First-principles data

When Ti$_3$Mo$_2$Al (#123) is calculated with r²SCAN, the elastic shear modulus is 37.6 GPa, the Young's modulus is 104 GPa, the Poisson coefficient is 0.39, the D$_{calc}$ is 6.27 g/cm³, the B is 151 GPa and the universal anisotropy factor A$_U$ is 1.9. When Y$_3$Mg$_3$PtCuZn (#174) is calculated with r²SCAN, the elastic shear modulus is 27.1 GPa, the Young's modulus is 71.6 GPa, the Poisson coefficient is 0.32, the D$_{calc}$ is 5.62 g/cm³, the B is 66.1 GPa and the universal anisotropy factor A$_U$ is 1.1. We ran r²SCAN on TiTa$_2$Fe$_3$ (#123) and found that its elastic shear modulus is 88.8 GPa, its Young's modulus is 229 GPa, its Poisson coefficient is 0.29, its D$_{calc}$ is 11.4 g/cm³, its B is 180 GPa and its universal anisotropy factor A$_U$ is 0.08. We ran r2SCAN+rVV10 on Zn2SnSe4 (P-42m) and found that its elastic shear modulus is 25.2 GPa, its Young's modulus is 63.9 GPa, its Poisson coefficient is 0.27, its D$_{calc}$ is 5.36 g/cm³, its B is 46.2 GPa and its universal anisotropy factor A$_U$ is 1.2. We ran r²SCAN on Nb$_3$O$_5$ (#9) and found that its elastic shear modulus is 75.4 GPa, its Young's modulus is 196 GPa, its Poisson coefficient is 0.30, its D$_{calc}$ is 6.28 g/cm³, its B is 165 GPa and its universal anisotropy factor A$_U$ is 0.66. When Ca5Ag2Bi (I4/mcm) is calculated with r²SCAN, the elastic shear modulus is 16.7 GPa, the Young's modulus is 42.8 GPa, the Poisson coefficient is 0.28, the D$_{calc}$ is 4.26 g/cm³, the B is 32.1 GPa and the universal anisotropy factor A$_U$ is 0.63. When K$_2$Mo$_9$S$_{11}$ (#167) is calculated with r²SCAN, the elastic shear modulus is 15.2 GPa, the Young's modulus is 41.5 GPa, the Poisson coefficient is 0.37, the D$_{calc}$ is 4.74 g/cm³, the B is 49.8 GPa and the universal anisotropy factor A$_U$ is 7.7. When Zr$_6$NbIn (#200) is calculated with r²SCAN, the elastic shear modulus is 32.4 GPa, the Young's modulus is 87.8 GPa, the Poisson coefficient is 0.36, the D$_{calc}$ is 7.06 g/cm³, the B is 101 GPa and the universal anisotropy factor A$_U$ is 0.07. When Ba2AuBi2 (C2/m) is calculated with r2SCAN+rVV10, the elastic shear modulus is 19.5 GPa, the Young's modulus is 49.4 GPa, the Poisson coefficient is 0.27, the D$_{calc}$ is 8.21 g/cm³, the B is 34.4 GPa and the universal anisotropy factor A$_U$ is 0.55. We ran r²SCAN on Ba$_2$YPdO$_6$ (#225) and found that its elastic shear modulus is 75.0 GPa, its Young's modulus is 191 GPa, its Poisson coefficient is 0.27, its D$_{calc}$ is 6.47 g/cm³, its B is 141 GPa and its universal anisotropy factor A$_U$ is 0.36. When huntite-type neodymium iron borate is calculated with r2SCAN+U, the elastic shear modulus is 56.1 GPa, the Young's modulus is 152 GPa, the Poisson coefficient is 0.36, the D$_{calc}$ is 4.45 g/cm³, the B is 169 GPa and the universal anisotropy factor A$_U$ is 1.6. We ran r²SCAN on Ni$_5$Ir$_4$ (#139) and found that its elastic shear modulus is 131 GPa, its Young's modulus is 338 GPa, its Poisson coefficient is 0.29, its D$_{calc}$ is 15.9 g/cm³, its B is 261 GPa and its universal anisotropy factor A$_U$ is 0.51. When AuInCr$_4$S$_8$ (#216) is calculated with r²SCAN, the elastic shear modulus is 36.8 GPa, the Young's modulus is 97.7 GPa, the Poisson coefficient is 0.33, the D$_{calc}$ is 4.84 g/cm³, the B is 93.3 GPa and the universal anisotropy factor A$_U$ is 0.30. When ZrTiRh (#74) is calculated with r²SCAN, the elastic shear modulus is 71.0 GPa, the Young's modulus is 186 GPa, the Poisson coefficient is 0.31, the D$_{calc}$ is 7.68 g/cm³, the B is 161 GPa and the universal anisotropy factor A$_U$ is 0.40. We ran r²SCAN on Ta4MnFe3 (P4/mmm) and found that its elastic shear modulus is 95.6 GPa, its Young's modulus is 251 GPa, its Poisson coefficient is 0.31, its D$_{calc}$ is 13.7 g/cm³, its B is 223 GPa and its universal anisotropy factor A$_U$ is 0.18. We ran r²SCAN on Zr$_2$InN MAX phase and found that its elastic shear modulus is 86.2 GPa, its Young's modulus is 215 GPa, its Poisson coefficient is 0.25, its D$_{calc}$ is 7.40 g/cm³, its B is 143 GPa and its universal anisotropy factor A$_U$ is 0.07. Experimentally, Zr2InN (P63/mmc) has a density of 7.53 g/cm³ (theoretical density from lattice parameters).